First-principles data

According to N12-SX, the (110) surface of CsAlSe2 in Ama2 (13.8 Å film) has a calculated lowest direct band-gap energy E_dir of 3.389 eV. According to GGA-PBEsol, a (110)-oriented NiCoFe3 surface in #99 (6.9 Å thick layer) has a net magnetization of 2.1 μB/atom. According to GGA-PBEsol, ZnNbSc2 in #123 has a calculated band gap Eg of 0.0 eV. At the LAK level, a neutral Ga vacancy in CrGaB2O6 in R-3 (40-atom cell) shows a total spin moment per cell of 9 μ_B and a largest on-site spin moment of 2.856 μ_B. At the LDA level, Rh_Cu in Cu2BaO2 in #141 (1/12 substitution) (remark: doubtful: it includes the strain energy of another functional's geometry) shows a substitutional energy of 1.9 eV. According to GGA-PBEsol, RaLi2SiS4 in #121 has a bulk elastic modulus of 44 GPa. According to LDA, a sheet of SnTeS4 has a CBM depth below vacuum of 5.4 eV. At the r²SCAN level, Zr3Ni2PdAl3 in P-62m shows a crystallographic density Dx of 6.468 g/cm^3, an average nearest-neighbor distance of 2.622 Å, an a of 6.971 Å, a unit cell dimension c of 3.528 Å and an average nearest-neighbor distance around Ni (CN = 9) of 2.701 Å. At the HSEsol level, a (110)-oriented M-type TaGdO4 surface in #15 (9.6 Å thick layer) shows a calculated band gap Eg of 5.3 eV. According to r²SCAN, the (110) surface of Au5In in P2/m (5.7 Å film) (remark: doubtful: the cells may differ in a second way, such as a distortion that only some of them made, so their differences needn't come from the stated change) has an average DOS within approximately ±0.2 eV of the Fermi level of 0.265 states/eV per atom. At the optPBE-vdW level, Zn4Ni11CoC2 in #69 shows a calculated band gap Eg of 0.0 eV. At the GGA-PBEsol level, Ag substituting for Ni (14-fold site) in ScNi5Al4 in P4/mmm (1 in 20) shows a substitutional energy of 1.5 eV. At the MS1 level, BiGaSr in #62 shows an average DOS within approximately ±0.4 eV of the Fermi level of 0.203 states/eV per atom. As measured, unstrained MnO (NaCl type, rhombohedrally distorted, R-3m) has a = 4.45 Å. At the GGA-PBEsol level, MnO in #166 (biaxially strained by -3.6% in the (0001) plane) shows an a of 3.033 Å and a unit cell dimension c of 7.598 Å. According to SG4, Co_Pd in In3Pd2 in #164 (1/12 substitution) has an average DOS within approximately ±0.4 eV of the Fermi level of 0.327 states/eV per atom. At the mBEEF level, Al_Si in Au2ScMgSi2 in #38 (1/8 substitution) (remark: doubtful: it includes the strain energy of another functional's geometry) shows a substitutional energy of 0.0 eV. According to r²SCAN, a (100)-oriented GaPt2Fe surface in #139 (7.8 Å thick layer) has an average DOS within approximately ±0.2 eV of the Fermi level of 0.582 states/eV per atom and a largest on-site spin moment of 3.409 μ_B. According to GGA-PBEsol, a neutral Sr vacancy (12-fold site) in Sr3La3Si4 in C2 (30-atom cell, from the pure elements) has a defect formation enthalpy ΔHf of 1.7 eV. At the r²SCAN level, LuYS2Te in #5 shows a mean atomic volume of 29 Å3/atom. At the BEEF-vdW level, Al-site Bi (6-fold site) in delta-Al3Ni2 in P-3m1, No. 164 (substituted fraction x = 1/18) shows a substitutional energy of 2.7 eV. At the r2SCAN+D3(BJ) level, BSF in #11 shows an a of 4.938 Å, a lattice constant b of 3.069 Å and a unit cell dimension c of 5.999 Å. At the HISS+SOC level, a (11-20)-oriented GaZnTa4C2 surface in #187 (6.2 Å thick layer) shows a work function φ of 3.7 eV. According to HSE03, the (010) surface of CsVCl6 in C2/m (6.9 Å film) has a calculated lowest direct band-gap energy E_dir of 1.895 eV. According to r²SCAN, neutral V_As in Rb2AsP2 in #69 (cell size N_atoms = 30) has a calculated highest occupied to lowest unoccupied eigenvalue gap of 0.186 eV.